DFT results

## WO₃ glass, reaction W-O + H2O → W-OH + H-O of one molecule with one W-O bond, one bond selected for low E_product, r = 1.84 Å, θ(W–O–W) = 122°, nearest neighbors of attacked W: 4 O, of leaving O: 2 W
PBE0-D3(BJ) on r2SCAN+rVV10 geometries results
remark: barely checked against measurements; a learned potential made the glass; other bonds change too; its cells are open ones, with large voids; probably about 0.2 eV too low, to judge by coupled cluster on molecules; the search is unsure in glasses with a metal
E_TS (vs. free gas + empty glass): 0.07 eV
activation energy relative to the molecule's lowest-energy state next to the bond: 0.55 eV

## NaCl-type SrO with 2 Ba substituted for Sr per 16 formula units, one quasi-random cell, stress-free, space group Fmmm, pseudocubic axes a ≤ b ≤ c, single domain at 0 K and fixed strain
LDA results
remark: not checked against measurements
differential permittivity along c averaged over fields from −1 to +1 MV/cm: 23.0
P_ind along c (E = 1 MV/cm): 1.94 μC cm⁻²
energy stored per unit volume in a 1 MV/cm field parallel to c: 0.97 J/cm³